Simulation summary

DFT-PBEsol gives As1 La1 Pd1 [I4$_{1}$md, tetragonal] a mean density of states in a window of roughly ±0.2 eV centred on E$_{F}$ of 0.490 states/eV per atom, a polycrystalline shear modulus in the Voigt-Reuss-Hill approximation of 36.88 GPa, a modulus of elasticity (Hill average) of 99.09 GPa, an elastic constant C$_{11}$ of 151.4 GPa, an elastic constant C$_{12}$ of 75.92 GPa and an elastic constant C$_{13}$ of 76.89 GPa. DFT-PBEsol gives Zr2RuN3 [P-3m1] a mean density of states in a window of roughly ±0.2 eV centred on E$_{F}$ of 0.325 states/eV per atom, a polycrystalline shear modulus in the Voigt-Reuss-Hill approximation of 169.4 GPa, a modulus of elasticity (Hill average) of 426.5 GPa, an elastic constant C$_{11}$ of 543.4 GPa, an elastic constant C$_{12}$ of 191.2 GPa and an elastic constant C$_{13}$ of 187.8 GPa. DFT (LDA) predicts that Ga2 Pd1 Y1 Zn1 [I$\bar{4}$m2, tetragonal] has a mean density of states in a window of roughly ±0.2 eV centred on E$_{F}$ of 0.533 states/eV per atom. WC gives Au1 In2 Ni2 [P3m1, trigonal] a mean density of states in a window of roughly ±0.2 eV centred on E$_{F}$ of 0.517 states/eV per atom. BLYP predicts that Co1 Hf2 Ir1 Si4 Zr2 [C222, orthorhombic] has a mean density of states in a window of roughly ±0.2 eV centred on E$_{F}$ of 0.683 states/eV per atom, a spin polarization near the Fermi level of -3.50 % and a maximum local spin moment of 0.844 μB. optPBE-vdW predicts that Hf1 Nb1 S2 Te2 [P3m1, trigonal] has a mean density of states in a window of roughly ±0.2 eV centred on E$_{F}$ of 0.625 states/eV per atom. DFT-r2SCAN predicts that Nb1 P1 Se1 [Immm, orthorhombic] has a mean density of states in a window of roughly ±0.2 eV centred on E$_{F}$ of 0.402 states/eV per atom. DFT-r2SCAN predicts that In1 Ir2 Mg1 [Fm$\bar{3}$m, cubic] has a mean density of states in a window of roughly ±0.2 eV centred on E$_{F}$ of 0.270 states/eV per atom, a ⟨v$_{F}$⟩ of 9.637 10⁵ m/s, a polycrystalline shear modulus in the Voigt-Reuss-Hill approximation of 91.54 GPa, a modulus of elasticity (Hill average) of 235.7 GPa, an elastic constant C$_{11}$ of 270.9 GPa and an elastic constant C$_{12}$ of 141.8 GPa. DFT-PBEsol gives Ta2Se3 [P21/m] (-1.2% biaxial strain in the (100) plane) a mean density of states in a window of roughly ±0.2 eV centred on E$_{F}$ of 0.357 states/eV per atom, an E$_{strained}$ − E$_{unstrained}$ of 3.434 meV/atom and a mean biaxial stress (tension positive) of -2.438 GPa. LAK gives Ga1 Mg1 Sc2 [P4/mmm, tetragonal] a mean density of states in a window of roughly ±0.2 eV centred on E$_{F}$ of 0.833 states/eV per atom and a ⟨v$_{F}$⟩ of 3.086 10⁵ m/s. DFT-r2SCAN gives Au1 Mo1 Ti2 [P4/mmm, tetragonal] a mean density of states in a window of roughly ±0.2 eV centred on E$_{F}$ of 0.799 states/eV per atom and a ⟨v$_{F}$⟩ of 3.385 10⁵ m/s. DFT-r2SCAN predicts that Ag1 Si1 Sr1 [I$\bar{4}$m2, tetragonal] has a mean density of states in a window of roughly ±0.2 eV centred on E$_{F}$ of 0.606 states/eV per atom, an intraband plasma frequency ω$_{p}$ (isotropic average) of 2.812 eV, an intraband plasma energy for polarisation parallel to the basal plane of 2.562 eV, a ħω_p,c of 3.254 eV, a ρ$_{0λ}$ averaged over transport directions of 24.91 10⁻¹⁶ Ω m² and a ρλ figure of merit for basal-plane transport of 25.12 10⁻¹⁶ Ω m².